Task: estimate the r2SCAN meta-GGA result for Cu2GaBSe4 in I-4, no. 82.
Answer: crystallographic density D_x 5.63 g/cm3, energy relative to competing phases 36 meV/atom and E_coh 3.74 eV atom⁻¹

Q: What does r2SCAN meta-GGA give for Cu2ScO4 in C2/c?
A: The crystallographic density D_x is 5.67 g/cm3, the energy relative to competing phases is 6 meV/atom and the E_coh is 5.11 eV atom⁻¹.

Task: estimate the r²SCAN+rVV10 result for LaAsO3 in P21/m.
Answer: crystallographic density D_x 6.21 g/cm3, energy relative to competing phases -52 meV/atom and E_coh 5.89 eV atom⁻¹

Q: What does r2SCAN meta-GGA give for Sc2WO6 in P42/mnm?
A: The crystallographic density D_x is 5.82 g/cm3, the energy relative to competing phases is 9 meV/atom and the E_coh is 6.87 eV atom⁻¹.

Q: What does r2SCAN meta-GGA give for Cu16Fe8SbSi7Se32 in C2, no. 5?
A: The crystallographic density D_x is 5.23 g/cm3, the energy relative to competing phases is 37 meV/atom and the E_coh is 3.72 eV atom⁻¹.

Task: estimate the r2SCAN meta-GGA result for Cs24Cr7O24(AsO4) in P1, no. 1.
Answer: crystallographic density D_x 4.78 g/cm3, energy relative to competing phases 40 meV/atom and E_coh 3.92 eV atom⁻¹

Q: What does r²SCAN+rVV10 give for ZrSn2 in Fddd, no. 70?
A: The crystallographic density D_x is 8.08 g/cm3, the energy relative to competing phases is -79 meV/atom, the E_coh is 4.80 eV atom⁻¹ and the density of states at the Fermi level is 0.33 per eV per atom.

Q: What does r2SCAN meta-GGA give for CuBe2GaS4 in I-42m?
A: The crystallographic density D_x is 3.53 g/cm3, the energy relative to competing phases is 27 meV/atom and the E_coh is 4.21 eV atom⁻¹.

Task: estimate the r²SCAN+rVV10 result for Ag2S in P2_12_12_1, no. 19.
Answer: crystallographic density D_x 7.65 g/cm3, energy relative to competing phases -44 meV/atom, E_coh 3.24 eV atom⁻¹ and density of states at the Fermi level 0.02 per eV per atom
In experiments on Ag2S (P21/c), the cohesive energy is 3.03 eV per atom (heats of formation). In experiments on Ag2S (α, monoclinic, P21/c), the density is 7.3 g/cm³.

Q: What does r2SCAN meta-GGA give for Mg7CrO2(O2)7 in P1, no. 1?
A: The crystallographic density D_x is 3.50 g/cm3, the energy relative to competing phases is 231 meV/atom and the E_coh is 4.37 eV atom⁻¹.

Q: What does r²SCAN+rVV10 give for LaInO in P4/nmm, no. 129?
A: The crystallographic density D_x is 6.35 g/cm3, the energy relative to competing phases is 46 meV/atom, the E_coh is 5.54 eV atom⁻¹ and the density of states at the Fermi level is 0.48 per eV per atom.

Task: estimate the r2SCAN meta-GGA result for Al32F in P-43m, no. 215 (no spin).
Answer: crystallographic density D_x 2.80 g/cm3, E_coh 3.58 eV atom⁻¹ and density of states at the Fermi level 0.344 per eV per atom